Compound, Space group, System, Theory, Remark, Result, measured
1T-NbTe2, P-3m1, -, HSE06+D3(BJ), -, computed E_gap 0.00 eV, "NbTe2 (phase not stated): band gap = 0 eV (metallic, no gap)"
TaNbV₂O₆, R3, treated as non-magnetic, r2SCAN meta-GGA, -, D(E) averaged from about 0.2 eV below to about 0.2 eV above E_F 0.892 states/eV per atom; energy difference E − E_FM (reference initialized as FM) 874.5 meV per V atom, -
BaSc2FeO6, R-3, +1.5% shear strain between [0001] and [1-100], DFT (PBEsol), -, average distance from each atom to its closest neighbor 1.995 Å; shortest O–neighbor distance in the first coordination shell 1.874 Å; longest O–X distance (X = first-shell neighbor) 2.205 Å, -
SnWO₅, C2, [010] axis strained uniaxially by +2%, MS2, -, hole effective mass (harmonic mean over directions) 3.064 m_e, -
In₂CuMnS₄, Fmm2, -, DFT (PBEsol), -, unit-cell parameter a 7.940 Å; lattice parameter b 7.954 Å; cell parameter along the c axis 11.08 Å; mass density 4.520 g/cm^3; average distance from each atom to its closest neighbor 2.362 Å, -
Si₂CP₄, Aea2, -, optB88-vdW, -, D(E) averaged from about 0.4 eV below to about 0.4 eV above E_F 0.136 states/eV per atom, -
TaCo₃Al₂, P4/mmm, -, PBEsol+DMFT, -, largest local d moment surviving at long times in the paramagnet 0.135 Bohr magnetons; highest instantaneous on-site magnetic moment of the d electrons 1.392 Bohr magnetons; m*/m_band 1.292, -
Ir₂NiCuAl₄, Amm2, -, DFT-LDA, -, D(E) averaged from about 0.2 eV below to about 0.2 eV above E_F 0.311 states/eV per atom, -
CoGaAl, P4₂/mmc, -, PBEsol+DMFT, -, largest local d moment surviving at long times in the paramagnet 0.108 Bohr magnetons; highest instantaneous on-site magnetic moment of the d electrons 1.341 Bohr magnetons; m*/m_band 1.224, -
CuTiN₂, Pnma, -, DFT (PBEsol), -, volume per atom 10.6 Å³/atom, -
Ca₂HfFeO₆, Fm-3m, constrained to the Ba₂HfFeO₆ lattice, DFT (PBEsol), -, average distance from each atom to its closest neighbor 2.105 Å; average distance from the Ca site to its 12 nearest neighbors 2.815 Å, -
Hf₃S₄Se₂, -, atomically thin sheet, r2SCAN meta-GGA, -, EA 5.03 eV, -
Ti₅ZnGa₂, I4/mmm, -, DFT-LDA, doubtful: it includes the strain energy of another functional's geometry, formation enthalpy -0.32 eV per atom, -
Na4UO5, I4/m, -, DFT (PBEsol), -, hole effective mass (harmonic mean over directions) 3.047 m_e, -
HfSnSe₂Te₂, P3m1, -, r2SCAN+D3(BJ), -, volume per atom 28.7 Å³/atom, -
Ca₃MgZn₂N₂Sb₂, Pm, -, PET-OMat-S (machine-learned potential), without LO-TO splitting, ω_max(Γ) 577 cm^-1, -
C₁₆H₄Cl₄N₄, P-1, (001)-plane biaxial strain: -0.5%, r2SCAN+rVV10, -, effective mass of electrons 4.24 m_e, -
ZnTe, I4/m, -, HSE06 hybrid DFT, -, computed E_gap 2.04 eV, "ZnTe (cubic, F-43m): band gap = 2.26 eV (300 K)"
Ga7P3AsSb3, Imm2, -, PET-OMAD-S (machine-learned potential), without LO-TO splitting, ω_max(Γ) 242 cm^-1, -
KCO₂H, Cmcm, -, HSE06 hybrid DFT, -, volume per atom 14.3 Å³/atom, -
Ag2BiScSe4, Amm2, -, DFT (PBEsol), -, hole effective mass (harmonic mean over directions) 1.174 m_e; optical transition energy (median) 3.187 eV, -
C₇H₆N₂, P2₁, at p = 0.5 GPa, HSE06+BSE, -, binding energy of the lowest zero-momentum exciton 1.281 eV; energy of the first bright exciton 3.196 eV; RI at 589 nm (incl. excitons) 1.970, -
MnBi₂O₆, P-31m, -, PBEsol+U, -, D(E) averaged from about 0.2 eV below to about 0.2 eV above E_F 0.363 states/eV per atom; spin polarization near E_F -9.76 %; largest on-site spin moment 3.387 Bohr magnetons, -
AlB₃N₂P₂, Pmm2, -, DFT (PBEsol), -, D(E) averaged from about 0.2 eV below to about 0.2 eV above E_F 0.165 states/eV per atom, -